Computed values

Al<sub>4</sub>GeO<sub>8</sub> [C2/m] / GGA-PBEsol / frequency of the lowest Γ-point optical mode (negative values denote imaginary frequencies) 168.8 cm⁻¹
InSc<sub>2</sub>YN<sub>4</sub> [I-4m2], neutral vacancy on the Y sublattice, 32-atom supercell, referenced to the pure elements / MACE-MPA-0 (machine-learned potential) / defect formation energy 7.47 eV
MnP-type rhodium germanide, (001) surface plane, film thickness 6.5 Å / PET-OMat-S (machine-learned potential) / surface energy γ 1.36 J/m^2
MoW<sub>2</sub>S<sub>3</sub>Se<sub>3</sub> [Cm], sheet, thickness of 2 layers / HSE06@PBE (remark: doubtful) / VBM depth below vacuum 4.99 eV
MoSeTe [P-6m2], substitutional Bi on the Mo site (next to 6 Se), substitution level 1/8 / HSEsol (remark: doubtful: the step to a band edge, which was taken from another method's bands, may not hold here) / calculated gap between the highest occupied and lowest unoccupied levels 0.000 eV
SnGe<sub>2</sub>SeTe<sub>2</sub> [P3m1], substitutional S on the Te site (3-fold site), substitution level 1/8 / GGA-PBE / a 4.195 Å / lattice parameter c 10.91 Å / ⟨d<sub>NN</sub>⟩ (dopant site, 3-fold coordination) 2.528 Å / relative change in volume per atom -1.890 %
AlTaTiC [P-3m1], substitutional Si on the Al site, substitution level 1/8 / optB86b-vdW (remark: doubtful: it includes the strain energy of another functional's geometry) / energy of substitution -0.17 eV
SnAlAg<sub>6</sub> [Pmm2], substitutional Cd on the Ag site (site 4 of 4), substitution level 1/24 / GGA-PBE / average DOS within approximately ±0.4 eV of the Fermi level 0.286 states/eV per atom